First-principles data

According to Meep, on r²SCAN, cubic gadolinium indium nitride (Gd3InN) [Pm-3m] has a contrast of the mask's dense lines of 94.4 % and a mask's difference in best focus between two pitches of 8.8 nm.

According to DFT-r2SCAN, LaPd3In6 [Pmmn] has a magnetic moment of 0.00 μB per atom.

According to DFT-HSE06, zinc blende AlP has a calculated least direct gap of 4.16 eV, a density of 2.34 g/cm³ and an energy above competing phases of -567 meV/atom. Experiment gives AlP (F-43m) a smallest direct gap of 3.62 eV (zincblende, 298 K) and a density of 2.4 g/cm³ (cubic, 300 K).

According to DFT-HSE06, rhombohedral yttrium bismuth selenide (YBiSe3) [R3m] has a calculated band gap of 1.68 eV.

According to Boltzmann equation in r²SCAN, orthorhombic BaO6Te2 [Cmcm] has a share of the lattice thermal conductivity that is tunnelling between modes at 300 K by the Boltzmann equation in r2SCAN of 19.00 %, a ratio of the best direction's lattice thermal conductivity to the worst's at 300 K by the Boltzmann equation in r2SCAN of 3.63, a lattice thermal conductivity in its worst direction at 300 K by the Boltzmann equation in r2SCAN of 0.71 W/(m K), a mean width of the phonons, as a share of their frequency, at 300 K by the Boltzmann equation in r2SCAN of 3.55 % and a mean lattice thermal conductivity in r2SCAN at 300 K of 1.81 W/(m K).

At the DFT-r2SCAN level, chalcopyrite AlCuSe2 [I-42d] shows a formation energy of -0.76 eV per atom.

According to DFT-r2SCAN, B2 CdSr has a phonon-limited resistivity at 300 K along the best direction in r2SCAN of 19.77 μΩ cm.

At the DFT-r2SCAN level, La3BiO2 [I4/mmm] shows a calculated band gap of 0.00 eV.

According to r²SCAN+U, monoclinic copper magnesium vanadium oxide (CuMg2V2O8) [P2_1/c] has a lowest optical vibration of 118 cm⁻¹.

At the DFT-PBEsol level, Ni3GeS [Pmc21] shows a bulk modulus of 145 GPa.

According to DFT-HSE06, orthorhombic bismuth tantalum oxide (BiTa3O9) [Pnma] has a calculated band gap of 4.15 eV.

At the a fit to the RPA's screening (on r²SCAN's bands) level, trigonal strontium zinc arsenide (SrZn2As2) [P-3m1] shows an inverse range of the screening of 1.23 Å⁻¹.